Computed values

DFT (PBE) predicts that Ge substituting for Sb in Na3SbO4 (P-43n) (1 in 4) has a net spin moment of the cell of 1 μB and a largest spin moment on one atom of 0.244 μB.

DFT (PBE) gives a gold-for-platinum substitution in CoPtNiAl₃ (C2/m, #12) (sublattice concentration 1/4) (remark: doubtful) a net spin moment of the cell of 2.039 μB.